First-principles data

tetragonal InZnSr4 (P4/mmm)
functional: DFT-r2SCAN
first-neighbor distance r(Sr–Zn): 3.39 angstrom
first-neighbor distance r(Sr–In): 3.48 angstrom

monoclinic AlZn11Sc (C2/m)
functional: DFT-r2SCAN
nearest-neighbour spacing d(Zn–Zn): 2.52 angstrom
first-neighbor distance r(Zn–Al): 2.56 angstrom
first-neighbor distance r(Sc–Zn): 3.04 angstrom

Ba2AuZn6Ga (C2/m)
functional: DFT-r2SCAN
first-neighbor distance r(Au–Zn): 2.53 angstrom
nearest-neighbour spacing d(Zn–Zn): 2.55 angstrom
first-neighbor distance r(Zn–Ga): 2.56 angstrom
first-neighbor distance r(Ba–Zn): 3.45 angstrom

tetragonal Mn2CaP2 (I4/mmm)
functional: DFT-r2SCAN
first-neighbor distance r(Mn–P): 2.40 angstrom
first-neighbor distance r(Ca–P): 3.19 angstrom

orthorhombic Nb3SiC (Cmcm)
functional: DFT-r2SCAN
first-neighbor distance r(Nb–C): 2.15 angstrom
first-neighbor distance r(Nb–Si): 2.58 angstrom

Rb3CaMg2F9 (P-3m1)
functional: DFT-r2SCAN
first-neighbor distance r(Mg–F): 2.00 angstrom
first-neighbor distance r(Ca–F): 2.23 angstrom
first-neighbor distance r(Rb–F): 2.93 angstrom

monoclinic Ac2Sr3N4 (C2/m)
functional: DFT-r2SCAN
first-neighbor distance r(Ac–N): 2.44 angstrom
first-neighbor distance r(Sr–N): 2.63 angstrom

tetragonal OsHf2H2 (I4/mmm)
functional: DFT-r2SCAN
first-neighbor distance r(Hf–H): 2.08 angstrom
first-neighbor distance r(Hf–Os): 2.80 angstrom